Calculated properties

Formula  System  Method  Remark  Result
a-SiO₂ with a surface Si-CH₃ concentration of 4.1 × 10¹⁴ cm⁻²  etch step (*O)3Si(CH3) + HF(g) → (*O)2SiF(CH3) + *OH (HF breaking the Si-O back bond), initial d(Si-O) = 1.62, 1.64, 1.67 Å and d(Si-C) = 1.85 Å at the reacting Si, 1.62 Å bond broken, cell area 1.45 nm²  RPBE//r2SCAN+rVV10  r2SCAN+rVV10 missed its lab check on barriers; may include the release of crowding strain; one patch of a glass that a learned potential made; one site of one small amorphous model  forward barrier from the adsorbed state 1.23 eV; transition-state energy relative to the separated reactants 1.05 eV; activation energy of the reverse reaction 1.08 eV
a-MoO₃ surface (4.1 OH nm⁻²) representing the native oxide of molybdenum  reaction O-H* + MoOF4 → O-MoOF3* + HF, in-plane cell area 1.46 nm²  r2SCAN+rVV10  this method missed its lab check on barriers; a lower path may exist; from a constrained structure, not a true saddle; one patch of a glass that a learned potential made  activation energy E_a referenced to the adsorbed state 0.65 eV; transition-state energy relative to the separated reactants -0.41 eV
Si(100)-(2×1) surface with every surface dimer terminated by one H per atom  etch step Br2(g) → Br (on its neighbour Si) + Br (on the site's own Si), with the surface's Si-Si parted (the first reaction of Br2 near the Si-Si back bond of (*Si)2(*SiH)SiH), 1.18 nm² slab cell  rev-vdW-DF2//r2SCAN+rVV10  r2SCAN+rVV10 missed its lab check on barriers; another bond may react more easily  activation energy E_a, referenced to the adsorbed state 0.36 eV; transition-state energy relative to the separated reactants -0.03 eV; E_a,rev 2.41 eV; overall activation barrier (maximum energy increase from any state to a subsequent one) 0.36 eV
0.25 ML O(hcp)/Ru(0001) in the (2×2) phase  reaction RuCp2 → C10H9Ru* + H* (dissociative adsorption), in-plane supercell area 1.01 nm²  r2SCAN+rVV10  this method missed its lab check on barriers  E_a (relative to the adsorbed state) 0.33 eV; transition-state energy relative to the separated reactants -0.76 eV; reverse reaction barrier 0.14 eV; effective energy barrier (largest climb from any state to any later state on the path) 0.33 eV
HfSiO₄ in the amorphous state  reaction Hf-O + H2O → Hf-OH + H-O of one molecule with one Hf-O bond, local environment of one typical 1.98 Å bond: 6 O around the attacked Hf, 1 Si and 1 Hf on the leaving O, whose remaining bond makes 134° with that bond  rev-vdW-DF2 on r2SCAN+rVV10 geometries  barely checked against measurements; a learned potential made the glass; other bonds change too; probably about 0.2 eV too low, to judge by coupled cluster on molecules; the search is unsure in glasses with a metal; includes the molecule's move from another atom, where it may react more easily; the attacked bond doesn't fully break  activation energy relative to the molecule's lowest-energy state next to the bond 1.59 eV
fluorinated α-phase Al₂O₃(0001) with 15.3 F per square nanometre  ligand transfer F* + AlCl(CH3)2 → Cl* + AlF(CH3)2, which hands Cl to a top Al atom (originally bonded to 3 O and 3 F; already with 2 Cl in place of as many F), 1.37 nm² slab cell  rev-vdW-DF2//r2SCAN+rVV10  r2SCAN+rVV10 missed its lab check on barriers; a lower path may exist; a surface atom is also pulled from its site  activation energy E_a, referenced to the adsorbed state 1.51 eV; transition-state energy relative to the separated reactants 1.16 eV; E_a,reverse relative to an intermediate 1.52 eV
otherwise H-saturated Si(001)(2×1)  reaction Ge2H6(g) → GeH3* + GeH3* (dissociative adsorption; GeH3 goes to the Si atom and GeH3 to the Sb atom) at the two atoms of one dimer (bare Si and bare Sb), in-plane supercell area 2.36 nm²  HSE06-D3(BJ)//r2SCAN+rVV10  r2SCAN+rVV10 missed its lab check on barriers; a lower path may exist; other bonds change too; the surface rearranged as it relaxed  activation energy from the start of the reaction path 0.59 eV; transition-state energy relative to the separated reactants 0.07 eV; reverse reaction barrier 0.68 eV; effective energy barrier (largest climb from any state to any later state on the path) 0.59 eV
Hf₂Si₂O₅N₂ in the amorphous state  reaction Si-O + H2O → Si-OH + H-O of one molecule with one Si-O bond, attack on Si in one SiO4 unit, breaking a representative 1.59 Å bond to the O that bridges 1 Si and 1 Hf at 129°  r2SCAN+rVV10  barely checked against measurements; a learned potential made the glass; other bonds change too; probably about 0.2 eV too low, to judge by coupled cluster on molecules; the search is unsure in glasses with a metal; includes the molecule's move from another atom, where it may react more easily; the attacked bond doesn't fully break  activation energy relative to the molecule's lowest-energy state next to the bond 1.42 eV
otherwise H-saturated Si(001)(2×1)  reaction CH3* + H* → CH4(g) (recombinative desorption) at the two atoms of one dimer (Si-CH3 and Ge-H), in-plane supercell area 2.36 nm²  r2SCAN+rVV10  this method missed its lab check on barriers; a higher saddle may lie on the way; other bonds change too; the surface rearranged as it relaxed  forward activation energy 2.56 eV; reverse barrier from the adsorbed products 1.10 eV
fluorinated wurtzite ZnO(10-10), with 11.9 F per nm²  ligand transfer F* + GeCl4 → Cl* + GeFCl3, which hands Cl to a top Zn atom (originally bonded to 4 F and 1 O), 1.34 nm² cell  HSE06-D3(BJ)//r2SCAN+rVV10  r2SCAN+rVV10 missed its lab check on barriers; the surface is metastable, as it has a lower form  activation energy E_a, referenced to the adsorbed state 0.57 eV; transition-state energy relative to the separated reactants -0.01 eV; reverse barrier from the adsorbed products 0.96 eV; overall energy barrier, desorption included (largest energy rise from any state to any later state) 0.57 eV
H-passivated GaP(001) with a 2×2 reconstruction  reaction Mg(C5H5)2(g) + H* → MgC5H5* + C5H6(g) (exchange with a surface group; the molecule's C atom bonds to the surface group's H atom, and the rest of the molecule stays on the surface) at a surface P atom, 1.18 nm² periodic cell with one H atom on every dimer  RPBE//r2SCAN+rVV10  not checked against measurements  E_a (relative to the adsorbed state) 1.10 eV; transition-state energy relative to the separated reactants 1.85 eV; reverse barrier from the adsorbed products 1.14 eV; overall activation energy, largest rise from any state to a later one, with desorption included 1.85 eV
a-TiO₂ with a surface OH coverage of 4.1 per nm²  reaction Hf(OtBu)4 → Hf(OtBu)3* + OtBu* (Hf(OtBu)4 = tetrakis(tert-butoxo)hafnium), in-plane cell area 1.46 nm²  ωB97M-V//r2SCAN+rVV10  r2SCAN+rVV10 missed its lab check on barriers; crowded by its periodic images; one patch of a glass that a learned potential made  activation energy E_a referenced to the adsorbed state 0.46 eV; transition-state energy relative to the separated reactants -2.12 eV
NH₂/NH-terminated amorphous Si₃N₄ (4.3 NH₂/nm², 4.3 NH/nm²)  reaction N-H* + Si3H8 → N-SiH(SiH3)2* + H2, in-plane cell area 1.16 nm²  rev-vdW-DF2//r2SCAN+rVV10  r2SCAN+rVV10 missed its lab check on barriers; a higher saddle may lie on the way; a lower path may exist; its edge-sharing tetrahedra may be unusually reactive; one patch of a glass that a learned potential made; the slab has a lower form  activation energy E_a referenced to the adsorbed state 1.39 eV; transition-state energy relative to the separated reactants 0.86 eV
(2×1) oxygen-covered W(110) surface (½ ML in threefold sites)  reaction BuSH → SBu* + H* (by S-H scission, with the H going to the surface's O; BuSH = butanethiol), in-plane cell area 1.13 nm²  r2SCAN+rVV10  this method missed its lab check on barriers  activation energy E_a referenced to the adsorbed state 0.40 eV; transition-state energy relative to the separated reactants -1.00 eV
OH-covered Cu₂O(100) (5.6 bridging OH per nm²), a model for native Cu oxide  reaction C5H7O2* + H2O → Hacac + OH* at a full inhibitor layer of acetylacetone (enol) (bound by Hacac + OH* → C5H7O2* + H2O; 2.8 per nm²), in-plane cell area 1.43 nm²  r2SCAN+rVV10  this method missed its lab check on layers' densities and losses; a higher saddle may lie on the way; the saddle covers only part of the step; the top comes before the co-reactant splits  activation energy E_a referenced to the adsorbed state 0.84 eV; transition-state energy relative to the separated reactants 0.30 eV
amorphous silicon nitride with excess silicon and 13 at.% incorporated H (SiN:H, simulated as Si₅₂N₅₆H₁₆)  reaction Si-Si + H2O → Si-OH + H-Si of one molecule with one Si-Si bond, at the bond with the most stable TS found  rev-vdW-DF2 on r2SCAN+rVV10 geometries  barely checked against measurements; the glass is a bond-switching model; probably about 0.2 eV too low, to judge by coupled cluster on molecules  activation energy relative to the molecule's lowest-energy state next to the bond 0.96 eV
clean Rh(111)  reaction Et* + H* → C2H6 (ligand's removal by adsorbed hydrogen; following C2H6 → Et* + H*), in-plane supercell area 0.99 nm²  rev-vdW-DF2//r2SCAN+rVV10  not checked against measurements; its electronic state is in doubt; r2SCAN+rVV10's magnetism here may be an artefact  forward activation energy 0.51 eV; reverse barrier from the adsorbed products 0.58 eV
otherwise H-covered AlN(0001)-2×2 with N adatoms  reaction NH2* + H* → NH3(g) (recombinative desorption) at an adatom and the nearest rest atom (N-H and Al-NH2), A_cell = 1.00 nm²  RPBE//r2SCAN+rVV10  r2SCAN+rVV10 missed its lab check on barriers  activation energy E_a 1.96 eV; reverse barrier from the adsorbed products 0.18 eV; overall activation energy (maximum energy increase from any state to any later state, including desorption) 3.00 eV
amorphous HfO2 with 6.7 OH per nm², carrying the product of O-H* + RuO4 → O-RuO3(OH)*  reaction RuO3(OH)* + H2 → RuHO2(OH)2*, in-plane cell area 1.19 nm²  optB88-vdW//r2SCAN+rVV10  not checked against measurements; its electronic state is in doubt; one patch of a glass that a learned potential made; other bonds change too  activation energy E_a referenced to the adsorbed state 2.07 eV; transition-state energy relative to the separated reactants 1.92 eV
bare TiN(100)  reaction SiMe3(NMe2) → C5H14NSi* + H* (by C-H scission, with the H going to the surface's N; SiMe3(NMe2) = (dimethylamino)trimethylsilane), 1.16 nm² cell  RPBE//r2SCAN+rVV10  r2SCAN+rVV10 missed its lab check on barriers  activation energy E_a referenced to the adsorbed state 1.24 eV; transition-state energy relative to the separated reactants 1.91 eV
bare GaN(11-20)  reaction GaCl3(g) → GaCl2* + Cl* (dissociative adsorption; GaCl2 goes to the Ga atom and Cl to the N atom) at two bonded surface atoms (bare Ga and bare N), in-plane supercell area 1.14 nm²  rev-vdW-DF2//r2SCAN+rVV10  r2SCAN+rVV10 missed its lab check on barriers; a lower path may exist; its electronic state is in doubt  E_a (relative to the adsorbed state) 2.92 eV; transition-state energy relative to the separated reactants 0.16 eV
amorphous WO3 with 4.1 OH per nm² (a model of tungsten's native oxide)  reaction O-H* + MoOF4 → O-MoOF3* + HF, 1.46 nm² cell  r2SCAN+rVV10  this method missed its lab check on barriers; an unconfirmed saddle; one patch of a glass that a learned potential made  activation energy E_a referenced to the adsorbed state 0.40 eV; transition-state energy relative to the separated reactants -0.65 eV
otherwise H-covered 4H-SiC(0001) with bilayer steps  reaction PH3(g) → PH2* + H* (dissociative adsorption) at two neighbouring atoms of a step's edge (bare C and bare C), 2.62 nm² cell  HSE06-D3(BJ)//r2SCAN+rVV10  r2SCAN+rVV10 missed its lab check on barriers; a spin crossing wasn't calculated  E_a (relative to the adsorbed state) 0.10 eV; transition-state energy relative to the separated reactants -1.74 eV; reverse reaction barrier 2.10 eV
bare Co(0001)  reaction MoCp2H2 → C10H11Mo* + H* (by C-H scission; MoCp2H2 = bis(cyclopentadienyl)dihydridomolybdenum), 0.84 nm² cell  r2SCAN+rVV10  this method missed its lab check on barriers; a higher saddle may lie on the way; crowded by its periodic images; the adsorbed molecule has a nearly broken bond  activation energy E_a referenced to the adsorbed state 0.39 eV